DFT results

the reaction CHCCH* → CHCC* + H* on Mo(321)
functional: r²SCAN+rVV10//rev-vdW-DF2
remark: not checked against measurements
energy of reaction with all species adsorbed separately: -0.57 eV

CH3-terminated a-SiO₂ (a proxy for SiOCH, with Si-CH₃ and OH coverages of 2.8 and 1.4 nm⁻², respectively) holding the species formed in O-H* + MoO₂Br₂ → O-MoO₂Br* + HBr, reaction MoO2Br* + H2 → MoHO2* + HBr, 1.45 nm² cell, gas at 10 Pa
functional: transition-state theory on r²SCAN+rVV10
remark: not checked against measurements; one patch of a glass that a learned potential made; the slab may have a lower form
E_a(from adsorbed state, 250 °C) in the Arrhenius rate law: 1.42 eV
log10 of the prefactor of the reaction from the adsorbed state in s⁻¹ at 250 °C: 9.8
log10[k(250 °C)/s⁻¹] for the adsorbed precursor state reacting: -3.9
log10(k_−1/s⁻¹) for the reverse step at 250 °C: 10.2
activation energy from the local Arrhenius slope for gaseous product desorption at 250 °C: 0.24 eV
log10(A_des / s⁻¹) for the gaseous product at 250 °C: 14.5

4H-carborundum (space group P6₃mc, no. 186), C interstitial adjacent to an As atom occupying a Si lattice site, 4H polytype, charge -1, on the Si site with 4 C at 1.89 to 1.90 Å, atom: As with 4 C at 1.74 to 1.94 Å, part of the defect
functional: DFT-r2SCAN
ground-state Bader charge of As: 1.28 e

gas-phase dissociative ionization e⁻ + Co(CO)(NO)(NCMe) → Co(NO)(NCMe) + CO⁺ + 2 e⁻, NCMe: acetonitrile
functional: r²SCAN-D4//ωB97X-D3(BJ)
remark: not checked against measurements
E_th (thermochemical, 0 K): 15.33 eV

(Mg, Si) co-doped layered hexagonal GaN with 16.7% Mg and 16.7% Si on the cation sites, layers held flat, stress-free, one quasi-random Ga32Mg8Si8N48 cell
functional: r²SCAN+rVV10
V per cation: 21.45 Å^3
c/a: 1.367

wurtzite ZnO (space group P63mc), interstitial Cu, charge +1, no free-carrier scattering, 1e20 defects/cm³
functional: HSE06 (partly with r²SCAN force constants) + T-matrix and Boltzmann transport
remark: the same calculation in r2SCAN missed its lab check on dopants that give free carriers; the defect's scattering is probably a little low; the longest shear waves are probably too slow
mean phonon-defect scattering rate at 0.5 THz (force-constant perturbation only): 0.035 ns⁻¹
mean phonon-defect scattering rate at 1 THz (force-constant perturbation only): 0.31 ns⁻¹

α-Al2O3 (space group R-3c), Sb on Al's site, net spin 1 μB at charge -1 and 0 μB at charge -2
functional: HISS
remark: this method missed its lab check
(2-/-) CTL above the VBM: 7.61 eV
(2-/-) CTL below the CBM: 1.83 eV

one K atom on a free-standing octahedral (1T) ZrS₂ monolayer missing one S atom from its upper face, at the transition state for passing through
functional: r²SCAN+rVV10
remark: the spin state depends on the k-mesh
site-projected moment of K (Hirshfeld scheme): 0.00 μB
spin moment of the whole cell (N↑ − N↓): 1 μB

H-transfer step from adsorbed CH₃CH(CH₃)OH to the Ru(0001) surface, CH₃CH(CH₃)OH* → CH₃CH(CH₂)OH* + H*
functional: rev-vdW-DF2
remark: not checked against measurements
energy of reaction with all species adsorbed separately: -0.24 eV

pristine (100) surface of TiN, reaction [C2H5O]* + HfCl4 → Cl* + [C2H5O]HfCl3 at a full inhibitor layer of ethanol (bound by EtOH → C2H5O* + ½ H2; 6.7 per nm²), less one molecule per cell,, 1.78 nm² cell
functional: rev-vdW-DF2//r²SCAN+rVV10
remark: not checked against measurements; in the adsorbed product the ligand only bridges to the surface
reaction energy with the products still adsorbed, referenced to the separated reactants: -1.04 eV

cubic nickel monoaluminide (space group Pm3̄m, no. 221), free-standing [110] NW (diameter 1.15 nm), 36 atoms per repeat, as Al18Ni18
functional: RPBE on rescaled r²SCAN geometries
remark: functionals differ widely on its moments; its moments gain little, and may vanish with more k-points
max. site magnetic moment: 0.00 μB

the aqueous cleavage of the Si-C bond of SiF3-CH3 (a cluster model of a low-k organosilicate) by F⁻ with NH4⁺, 3 further explicit waters, etchant at 1 mol/L, its parts already together, associative path
functional: LC-ωPBE-D3(BJ)/SMD//B3LYP-D4
remark: this method missed its lab check; the change with temperature is unreliable
log10 of the pseudo-first-order Eyring rate constant per bond in s⁻¹ at 80 °C and 1 mol/L preassociated etchant: -7.4